Simulation summary

| Compound | Space group | Case | Functional | Surface energy σ [J/m²] |
|---|---|---|---|---|
| UFeAs2 | P4/nmm | (100) surface, 5.9 Å film | PBEsol | 1.57 |